First-principles data

The (100) surface of Cs2MoOCl5 [I4mm] (14.3 Å film) was studied in HSE12s, where its max. atomic spin moment m_s equals 0.507 Bohr magnetons.

Zn substituting for Ag in Ni3AgCu2Sn2 [P-4m2] (1 in 4) was studied in PBEsol, where its near-Fermi-level density of states (DOS, window half-width ≈ 0.4 eV) equals 0.503 states/eV per atom.

Within PBEsol, AsO12Sb3Sc4 [No. 160] is found to have an elastic constant C33 of 100.3 GPa, an elastic constant C44 of 22.90 GPa, a largest normal-mode wavenumber at the simulation cell's Brillouin-zone center of 724.9 1/cm, a ΔH_mix relative to ScAsO3 (R3m) and ScSbO3 (R3m) of 2.061 meV per atom, a polycrystalline Poisson's ratio ν (Hill average) of 0.330 and a longitudinal wave velocity of the polycrystalline aggregate of 5.307 km/s.

Within optB88-vdW, HfScZn2 [No. 123] is found to have a near-Fermi-level density of states (DOS, window half-width ≈ 0.2 eV) of 0.839 states/eV per atom and an average band velocity magnitude at E_F of 2.595 10⁵ m/s.